When a Ga atom (bonded to 4 O; 3.26 Å from the defect) at an O vacancy holding two H (charge 0; as two H on metals; the missing O was bonded to 2 In, 1 Ga and 1 Zn; nearest metals Zn at 1.7 Å, Ga at 2.0 Å, In at 2.8 Å, In at 2.8 Å and In at 3.2 Å) in amorphous In-Ga-Zn oxide (In:Ga:Zn = 3:2:1) is calculated with r2SCAN (remark: such values missed their lab check; a learned potential made the glass; includes a lasting rearrangement of the glass), the ⁷¹Ga quadrupole coupling C_Q (eQV_zz/h) is -19.4 MHz and the η$_Q$ is 0.54.
We ran PBEsol on HSE06 geometries on an interstitial hydrogen atom complexed with a substitutional scandium impurity at the hafnium site (H$_\text{i}$–Sc$_\text{Hf}$) in Hf1 O2 in Pca2$_1$ (charge -1, spin 1/2, about C1 symmetry, nucleus: Hf with 7 O at 2.04 to 2.26 Å, 2.6 Å from the atom with the most spin) (remark: hardly checked against measurements for such a metal; this charge is never the stable one; the electron may be partly the host's own; the orbital term is left out, and may be large; the isotropic part lacks core polarization) and found that its A$_{iso}$(¹⁷⁷Hf) is 15.0 MHz and its ¹⁷⁷Hf anisotropic hyperfine parameter b (A∥ = a + 2b) is 8.97 MHz.
We ran r2SCAN ΔSCF on r2SCAN+rVV10 geometries on a surface Si atom (bonded to Si and 3 Ge, and to N of the adsorbate; 2.8 Å below the adsorbate-free surface's top heavy atom) beside intact adsorbed NH3 on Si0.5Ge0.5(100)-(2×1), with one Cl on each dimer atom (coverage 0.82 per nm²) (remark: one random arrangement of the alloy) and found that its Si 2p3/2 BE (vs. E$_{vac}$ of the adsorbate-free surface, one-point calibration to experiment) is 105.88 eV, its E$_B$(Si 2p3/2) − E$_B$(substrate Si 2p3/2) is 0.57 eV, its Si 2p3/2 core-level shift excluding final-state screening, relative to the same line of the substrate is 0.51 eV and its Si 2p3/2 final-state shift vs. the substrate line is 0.06 eV.
We ran r2SCAN+rVV10 on the reaction CH3* + H* → CH2* + H2(g) (elimination from an adsorbed fragment; the group's H leaves with the other site's H) at two neighbouring atoms of a step's edge (C-CH3 and C-H) on otherwise H-passivated 4H-SiC(0001) surface with bilayer-high steps (lateral cell area of 2.62 nm²) (remark: the saddle may be that of another motion) and found that its ZPE correction to E$_a$ is -0.32 eV.
When an interstitial silicon atom (Si$_\text{i}$) in cubic Sc$_2$O$_3$ in Ia$\bar{3}$ is calculated with r2SCAN, the silicon Bader net charge at a total defect charge of +1 is 1.91 e.
We ran HISS on a substitutional chlorine impurity at the sulfur site (ClS) in 2H-MoS$_2$ in P6$_3$/mmc (μ$_{tot}$(q = +1) = 0 μB, μ$_{tot}$(q = 0) = 1 μB) (remark: this method missed its lab check) and found that its (0/+1) defect level above the top of the valence band is 0.76 eV and its (0/+1) defect level below the bottom of the conduction band is 0.56 eV.
When the band of the umbrella of CH3 bonded to C (one mode per cell) at the reacting site after the step Si-H* + Ru(EtCp)(dmpd) → Si-Ru(EtCp)* + Hdmpd (dmpd = 2,4-dimethylpentadienyl) on Si(100)-(2×1)-H phase with all dimers doubly occupied as H–Si–Si–H (A$_{cell}$ = 1.2 nm²) is calculated with r2SCAN+rVV10 (remark: the product may have lower forms), the ω$_{harm}$ is 1392 cm⁻¹.
We ran r2SCAN+rVV10 on the band of the antisymmetric C-H stretch of CH3 bonded to Si (6 modes per cell) at the reacting site before the step O-SiMe3* + ZnEt2 → O-ZnEt* + SiMe3Et (earlier: SiMe3(NMe2) binds at O-H and loses NMe2 as HNMe2) on α-cristobalite SiO$_2$(101) with a single-silanol density of 4.9 nm⁻² (A$_{cell}$ = 1.6 nm²) (remark: such values missed their lab check in r2SCAN+rVV10) and found that its ω$_{harm}$ (lowest mode of the band) is 3089 cm⁻¹, its ω$_{harm}$ (highest mode of the band) is 3098 cm⁻¹, its harmonic wavenumber ν̃ probed by a surface-normal electric field is 3097 cm⁻¹ and its harmonic vibrational frequency (E ∥ surface) is 3091 cm⁻¹.
When the gas-phase SiCl(CH$_3$)$_3$ + CF$_3$ → SiCl(CH$_2$)(CH$_3$)$_2$ + CHF$_3$ abstraction transition state (on the doublet potential energy surface) is calculated with ωB97X-D3(BJ), the length of the C-H bond being cleaved is 1.31 angstrom, the Mayer bond order for the C-H bond being cleaved is 0.58, the length of the forming C–H bond is 1.39 angstrom and the Mayer's bond order for the nascent carbon-hydrogen bond is 0.46.
We ran r2SCAN+rVV10//rev-vdW-DF2 on Pt(CH$_3$)* → Pt* + CH$_3$* on the Pt(111) surface (remark: the same calculation in rev-vdW-DF2 missed its lab check; the barrier may be far too high, as the top wasn't joined to the reactant; no saddle, as the path falls straight to the products) and found that its ΔE$_{max}$ of the proposed path vs. adsorbed reactant is 0.64 eV.
When an H atom (neighbours Zn at 1.65 Å (which has 3 O), In at 1.99 Å (5 O); nearest O at 2.65 and 2.68 Å) at an O vacancy holding one H (charge -1; as H on metal; the missing O was bonded to 3 In and 1 Zn; nearest metals In at 2.1 Å, In at 2.1 Å, Zn at 2.2 Å, In at 2.6 Å and Zn at 3.7 Å) in In-Ga-Zn oxide (amorphous, 10:1:1 metal atomic ratio) is calculated with r2SCAN (remark: such values missed their lab check, which had only other elements; a learned potential made the glass; it may ionize in a larger cell; metals trap two of the electrons, and in HSE06 such forms are almost never as stable as charge +1), the ²H NMR quadrupolar coupling parameter C_Q is 0.058 MHz and the η$_Q$ is 0.40.
When the gas-phase ion-pair formation e⁻ + Se(NH2)(NHtBu) → Se(NHtBu)⁺ + NH2⁻ + e⁻ is calculated with PBE0-D3(BJ)//ωB97X-D3(BJ) (remark: not checked against measurements), the thermodynamic threshold energy at 0 K is 9.40 eV.
When an interstitial tantalum atom (Ta$_\text{i}$) in N1 W1 in Pm$\bar{3}$m is calculated with RPBE on r2SCAN geometries (remark: not checked against measurements), the Ta defect formation energy (reference: elemental bulk Ta) is -0.39 eV.
We ran r2SCAN molecular dynamics on one impact of a neutral 25 eV He atom on clean (100)-oriented tungsten surface (incidence along the surface normal, lateral distance 1.63 Å to an W atom at the top and 1.06 Å to an W atom 1.5 Å below the top, slab temperature 0 K) (remark: the slab is thin for this impact; one trajectory, not a mean) and found that its He projectile depth at deepest penetration (from the topmost host atom, positive downward) is 9.67 angstrom.
We ran r2SCAN+rVV10 on the etch step *La + *OH + HF(g) → *La-F + H2O(g) (HF turning OH into H2O) on hydroxylated hexagonal La2O3(0001), with 10.0 OH per nm² (1.20 nm² slab model) (remark: not checked against measurements; a better way to the gas may need less; the surface has many forms, and lower ones may exist; the surface is metastable, as it has a lower form) and found that its E$_{des}$ of the gaseous product is 0.69 eV.
When Cl segregated at the Σ5 (210)[001] symmetric tilt grain boundary in fcc Au (Au substitutional site, 1.3 Å off the boundary plane, 1 solute/0.76 nm²) is calculated with r2SCAN (remark: this method missed its lab check), the segregation energy relative to a substitutional site in bulk Au (negative = favorable segregation) is -0.75 eV.
When a nitrogen dangling bond with three Al neighbours plus an added F atom, near the interface of an Al$_2$O$_3$ on Al$_{0.25}$Ga$_{0.75}$N(0001) stack (1.3 Å from the Al$_2$O$_3$/N-face Al$_{0.25}$Ga$_{0.75}$N(000$\bar{1}$) interface (interface 2), on the Al$_{0.25}$Ga$_{0.75}$N side) is calculated with HSE06 (remark: one site in one model; shallow levels aren't counted; a lower structure may be missing; the passivant doesn't stay bonded at the defect; the defect moves or rebonds away from this site), the equilibrium charge state with E$_F$ = E$_{VBM}$ of Al$_{0.25}$Ga$_{0.75}$N is 0.00 e and the stable charge q at the Al$_{0.25}$Ga$_{0.75}$N conduction-band edge Fermi level position is -2 e.
We ran r2SCAN on Al on Zr's site next to Sr on Zr's site in monoclinic ZrO2 in P21/c (charge -3, atom: Sr with 7 O at 2.30 to 2.57 Å, part of the defect) and found that its ground-state Bader charge of Sr is 1.58 e.
We ran harmonic transition-state theory on rev-vdW-DF2 on the reaction (CH3)3CNH2* → CH3C(CH2)(CH3)NH2* + H* on Rh(111) precovered with 3.0 CH2CHCH2 per nm² (1.01 nm² cell) (remark: this method missed its lab check on clean surfaces' barriers; any barrier to entering the layer is left out; may be too fast, as any rise to the separated fragments isn't counted) and found that its log₁₀ of the reaction probability per gas-surface collision at 300 °C, without blocking by the layer is -5.7.
When an In atom (bonded to 5 O; 3.46 Å from the defect) at an O vacancy with one H 2.2 Å away (charge -1; as H on metal; the missing O was bonded to 1 In, 1 Ga and 1 Zn; the metals nearest to the vacant site are In at 1.6 Å, Ga at 1.7 Å, Zn at 2.5 Å, Zn at 2.7 Å and Ga at 3.7 Å) in InGaZnO$_4$ (amorphous) is calculated with r2SCAN (remark: such values missed their lab check, which had only other elements; a learned potential made the glass; metals trap two of the electrons, and in HSE06 such forms are almost never as stable as charge +1), the ¹¹⁵In nuclear quadrupole coupling constant (C_Q) is 194 MHz and the η$_Q$ is 0.62.
We ran PBEsol on an ordered alloy with silver at a site fraction x = 1/16 on the ruthenium sublattice of Ru in P6$_3$/mmc (neutral Ru$_{15}$Ag supercell, space group P$\bar{6}$m2, uniaxial tension along [0001], all other stress components relaxed) and found that its tensile Cauchy stress σ at a strain of 1% is 5.23 GPa, its tensile Cauchy stress σ at a strain of 2.5% is 12.5 GPa, its tensile Cauchy stress σ at a strain of 5% is 22.8 GPa, its tensile Cauchy stress σ at a strain of 7.5% is 30.5 GPa, its tensile Cauchy stress σ at a strain of 10% is 33.7 GPa and its tensile Cauchy stress σ at a strain of 12.5% is 34.7 GPa.
When a Zn atom (bonded to 4 O at 1.92 to 2.07 Å) in a-In-Zn-O (cation ratio In:Zn = 1:2) (defect-free, melt-quenched sample 5) is calculated with r2SCAN (remark: such values missed their lab check; a learned potential made the glass), the C_Q(⁶⁷Zn) is 21.4 MHz and the η$_Q$ is 0.66.
We ran r2SCAN on an interstitial hydrogen atom complexed with a substitutional fluorine impurity at the oxygen site (H$_\text{i}$–F$_\text{O}$) in α-quartz GeO$_2$ in P3$_1$21 (charge 0, C1 symmetry, local vibrational mode: the highest of 3, mainly a stretch of Ge-H) and found that its harmonic vibrational wavenumber is 2345 cm⁻¹ and its harmonic wavenumber with deuterium substituted for the hydrogen atom of the defect is 1669 cm⁻¹.
When a substitutional phosphorus impurity at the nitrogen site complexed with a substitutional iron impurity at the gallium site (PN–FeGa) in Ga1 N1 (charge +1, spin 2, about C3v symmetry, nucleus: Ga with 4 N at 1.94 to 1.96 Å, 3.24 Å from the atom with the most spin, mean of 6 alike) is calculated with PBEsol on HSE06 geometries (remark: may be spin-contaminated), the C$_Q$(⁶⁹Ga) is -5.84 MHz and the spin-up minus spin-down electron count in the atom's Voronoi cell is 0.015 electrons.